Formula	Symmetry	System	Theory	Remark	Result
Ho5Pt2Te2	Cmcm	temperature: 300, mass of: Ho, mass: 16.0	Boltzmann equation in r2SCAN, with Ho's mass set to 16	without scattering by electrons; metallic, and in good metals electrons carry most of the heat; the lattice part leaves out scattering by electrons, so may be too high	Tr(κ_ph)/3 at T = 300 K from the phonon Boltzmann equation at the r2SCAN level, with one atomic species assigned a different mass 2.21 W/(m·K); maximum directional κ_L at 300 K from the r2SCAN phonon Boltzmann transport equation with one element's mass modified 2.86 W/(m·K); κ_lat along the lowest-conductivity axis (T = 300 K, BTE, r²SCAN, mass of one atomic species changed) 1.75 W/(m·K); ratio of maximum to minimum directional lattice thermal conductivity at 300 K from the Boltzmann transport equation with r2SCAN and an altered atomic mass for one element 1.64; r2SCAN BTE isotope-pure κ_ph at T = 300 K, averaged over directions, with one element assigned a different mass 2.22 W/(m·K); r2SCAN phonon thermal conductivity in the a direction at 300 K from Boltzmann transport theory with one element's mass artificially altered 2.86 W/(m·K)
Cu6TaNbS8	P-4m2	temperature: 300, mass of: Ta, mass: 92.9	Boltzmann equation in r2SCAN, with Ta's mass set to 92.9	-	Tr(κ_ph)/3 at T = 300 K from the phonon Boltzmann equation at the r2SCAN level, with one atomic species assigned a different mass 4.23 W/(m·K); maximum directional κ_L at 300 K from the r2SCAN phonon Boltzmann transport equation with one element's mass modified 4.27 W/(m·K); κ_lat along the lowest-conductivity axis (T = 300 K, BTE, r²SCAN, mass of one atomic species changed) 4.14 W/(m·K); ratio of maximum to minimum directional lattice thermal conductivity at 300 K from the Boltzmann transport equation with r2SCAN and an altered atomic mass for one element 1.03; r2SCAN BTE isotope-pure κ_ph at T = 300 K, averaged over directions, with one element assigned a different mass 4.26 W/(m·K); average phonon linewidth-to-frequency ratio at 300 K from the r2SCAN Boltzmann transport equation with the mass of one element modified 2.33 %
orthorhombic ZnSnN₂	#33	temperature: 300, mass of: Sn, mass: 28.1	Boltzmann equation in r2SCAN, with Sn's mass set to 28.1	-	Tr(κ_ph)/3 at T = 300 K from the phonon Boltzmann equation at the r2SCAN level, with one atomic species assigned a different mass 35.01 W/(m·K); maximum directional κ_L at 300 K from the r2SCAN phonon Boltzmann transport equation with one element's mass modified 37.03 W/(m·K); κ_lat along the lowest-conductivity axis (T = 300 K, BTE, r²SCAN, mass of one atomic species changed) 33.73 W/(m·K); ratio of maximum to minimum directional lattice thermal conductivity at 300 K from the Boltzmann transport equation with r2SCAN and an altered atomic mass for one element 1.10; r2SCAN BTE isotope-pure κ_ph at T = 300 K, averaged over directions, with one element assigned a different mass 36.79 W/(m·K); average phonon linewidth-to-frequency ratio at 300 K from the r2SCAN Boltzmann transport equation with the mass of one element modified 0.69 %
ZnIn₂SnP₄	#121	temperature: 300, mass of: Sn, mass: 65.4	Boltzmann equation in r2SCAN, with Sn's mass set to 65.4	-	Tr(κ_ph)/3 at T = 300 K from the phonon Boltzmann equation at the r2SCAN level, with one atomic species assigned a different mass 33.75 W/(m·K); maximum directional κ_L at 300 K from the r2SCAN phonon Boltzmann transport equation with one element's mass modified 34.54 W/(m·K); κ_lat along the lowest-conductivity axis (T = 300 K, BTE, r²SCAN, mass of one atomic species changed) 32.18 W/(m·K); ratio of maximum to minimum directional lattice thermal conductivity at 300 K from the Boltzmann transport equation with r2SCAN and an altered atomic mass for one element 1.07; r2SCAN BTE isotope-pure κ_ph at T = 300 K, averaged over directions, with one element assigned a different mass 34.87 W/(m·K); average phonon linewidth-to-frequency ratio at 300 K from the r2SCAN Boltzmann transport equation with the mass of one element modified 0.39 %
Bi6IrO12	R-3	temperature: 300, mass of: Ir, mass: 58.9	Boltzmann equation in r2SCAN, with Ir's mass set to 58.9	without scattering by spins	Tr(κ_ph)/3 at T = 300 K from the phonon Boltzmann equation at the r2SCAN level, with one atomic species assigned a different mass 1.92 W/(m·K); maximum directional κ_L at 300 K from the r2SCAN phonon Boltzmann transport equation with one element's mass modified 2.36 W/(m·K); κ_lat along the lowest-conductivity axis (T = 300 K, BTE, r²SCAN, mass of one atomic species changed) 1.71 W/(m·K); ratio of maximum to minimum directional lattice thermal conductivity at 300 K from the Boltzmann transport equation with r2SCAN and an altered atomic mass for one element 1.38; r2SCAN BTE isotope-pure κ_ph at T = 300 K, averaged over directions, with one element assigned a different mass 1.93 W/(m·K); r2SCAN phonon thermal conductivity in the a direction at 300 K from Boltzmann transport theory with one element's mass artificially altered 1.71 W/(m·K)
ordered Mg₀.₈Cd₀.₂Se	#82	temperature: 300, mass of: Mg, mass: 112.4	Boltzmann equation in r2SCAN+rVV10, with Mg's mass set to 112.4	-	Tr(κ_ph)/3 at T = 300 K from the phonon Boltzmann equation at the r2SCAN level, with one atomic species assigned a different mass 10.12 W/(m·K); maximum directional κ_L at 300 K from the r2SCAN phonon Boltzmann transport equation with one element's mass modified 10.48 W/(m·K); κ_lat along the lowest-conductivity axis (T = 300 K, BTE, r²SCAN, mass of one atomic species changed) 9.40 W/(m·K); ratio of maximum to minimum directional lattice thermal conductivity at 300 K from the Boltzmann transport equation with r2SCAN and an altered atomic mass for one element 1.11; r2SCAN BTE isotope-pure κ_ph at T = 300 K, averaged over directions, with one element assigned a different mass 10.50 W/(m·K); average phonon linewidth-to-frequency ratio at 300 K from the r2SCAN Boltzmann transport equation with the mass of one element modified 1.58 %
chalcopyrite CuAlS2	I-42d	temperature: 300, mass of: Cu, mass: 107.9	Boltzmann equation in r2SCAN, with Cu's mass set to 107.9	-	Tr(κ_ph)/3 at T = 300 K from the phonon Boltzmann equation at the r2SCAN level, with one atomic species assigned a different mass 5.74 W/(m·K); maximum directional κ_L at 300 K from the r2SCAN phonon Boltzmann transport equation with one element's mass modified 6.01 W/(m·K); κ_lat along the lowest-conductivity axis (T = 300 K, BTE, r²SCAN, mass of one atomic species changed) 5.60 W/(m·K); ratio of maximum to minimum directional lattice thermal conductivity at 300 K from the Boltzmann transport equation with r2SCAN and an altered atomic mass for one element 1.07; r2SCAN BTE isotope-pure κ_ph at T = 300 K, averaged over directions, with one element assigned a different mass 5.77 W/(m·K); average phonon linewidth-to-frequency ratio at 300 K from the r2SCAN Boltzmann transport equation with the mass of one element modified 2.48 %
ordered Hg₀.₅Cd₀.₅Se₀.₅S₀.₅	#160	temperature: 300, mass of: Hg, mass: 65.4	Boltzmann equation in r2SCAN, with Hg's mass set to 65.4	-	Tr(κ_ph)/3 at T = 300 K from the phonon Boltzmann equation at the r2SCAN level, with one atomic species assigned a different mass 1.89 W/(m·K); maximum directional κ_L at 300 K from the r2SCAN phonon Boltzmann transport equation with one element's mass modified 1.89 W/(m·K); κ_lat along the lowest-conductivity axis (T = 300 K, BTE, r²SCAN, mass of one atomic species changed) 1.89 W/(m·K); ratio of maximum to minimum directional lattice thermal conductivity at 300 K from the Boltzmann transport equation with r2SCAN and an altered atomic mass for one element 1.00; r2SCAN BTE isotope-pure κ_ph at T = 300 K, averaged over directions, with one element assigned a different mass 1.89 W/(m·K); average phonon linewidth-to-frequency ratio at 300 K from the r2SCAN Boltzmann transport equation with the mass of one element modified 7.35 %
Mg2GeO4	Imma	temperature: 300, mass of: Ge, mass: 28.1	Boltzmann equation in r2SCAN, with Ge's mass set to 28.1	-	Tr(κ_ph)/3 at T = 300 K from the phonon Boltzmann equation at the r2SCAN level, with one atomic species assigned a different mass 24.50 W/(m·K); maximum directional κ_L at 300 K from the r2SCAN phonon Boltzmann transport equation with one element's mass modified 27.75 W/(m·K); κ_lat along the lowest-conductivity axis (T = 300 K, BTE, r²SCAN, mass of one atomic species changed) 22.81 W/(m·K); ratio of maximum to minimum directional lattice thermal conductivity at 300 K from the Boltzmann transport equation with r2SCAN and an altered atomic mass for one element 1.22; r2SCAN BTE isotope-pure κ_ph at T = 300 K, averaged over directions, with one element assigned a different mass 25.11 W/(m·K); average phonon linewidth-to-frequency ratio at 300 K from the r2SCAN Boltzmann transport equation with the mass of one element modified 0.78 %
zircon-type LuVO4	I41/amd	temperature: 300, mass of: O, mass: 8.0	Boltzmann equation in r2SCAN, with O's mass set to 8	-	Tr(κ_ph)/3 at T = 300 K from the phonon Boltzmann equation at the r2SCAN level, with one atomic species assigned a different mass 9.23 W/(m·K); maximum directional κ_L at 300 K from the r2SCAN phonon Boltzmann transport equation with one element's mass modified 10.83 W/(m·K); κ_lat along the lowest-conductivity axis (T = 300 K, BTE, r²SCAN, mass of one atomic species changed) 8.43 W/(m·K); ratio of maximum to minimum directional lattice thermal conductivity at 300 K from the Boltzmann transport equation with r2SCAN and an altered atomic mass for one element 1.28; r2SCAN BTE isotope-pure κ_ph at T = 300 K, averaged over directions, with one element assigned a different mass 9.23 W/(m·K); average phonon linewidth-to-frequency ratio at 300 K from the r2SCAN Boltzmann transport equation with the mass of one element modified 2.17 %
Y2Mn2O7	Fd-3m	temperature: 300, mass of: Y, mass: 175.0	Boltzmann equation in r2SCAN, with Y's mass set to 175	without scattering by spins	Tr(κ_ph)/3 at T = 300 K from the phonon Boltzmann equation at the r2SCAN level, with one atomic species assigned a different mass 5.60 W/(m·K); maximum directional κ_L at 300 K from the r2SCAN phonon Boltzmann transport equation with one element's mass modified 5.60 W/(m·K); κ_lat along the lowest-conductivity axis (T = 300 K, BTE, r²SCAN, mass of one atomic species changed) 5.60 W/(m·K); ratio of maximum to minimum directional lattice thermal conductivity at 300 K from the Boltzmann transport equation with r2SCAN and an altered atomic mass for one element 1.00; r2SCAN BTE isotope-pure κ_ph at T = 300 K, averaged over directions, with one element assigned a different mass 5.61 W/(m·K); r2SCAN phonon thermal conductivity in the a direction at 300 K from Boltzmann transport theory with one element's mass artificially altered 5.60 W/(m·K)
chalcopyrite CuAlSe2	I-42d	temperature: 300, mass of: Cu, mass: 27.0	Boltzmann equation in r2SCAN+rVV10, with Cu's mass set to 27	-	Tr(κ_ph)/3 at T = 300 K from the phonon Boltzmann equation at the r2SCAN level, with one atomic species assigned a different mass 15.61 W/(m·K); maximum directional κ_L at 300 K from the r2SCAN phonon Boltzmann transport equation with one element's mass modified 15.92 W/(m·K); κ_lat along the lowest-conductivity axis (T = 300 K, BTE, r²SCAN, mass of one atomic species changed) 15.46 W/(m·K); ratio of maximum to minimum directional lattice thermal conductivity at 300 K from the Boltzmann transport equation with r2SCAN and an altered atomic mass for one element 1.03; r2SCAN BTE isotope-pure κ_ph at T = 300 K, averaged over directions, with one element assigned a different mass 16.01 W/(m·K); average phonon linewidth-to-frequency ratio at 300 K from the r2SCAN Boltzmann transport equation with the mass of one element modified 1.42 %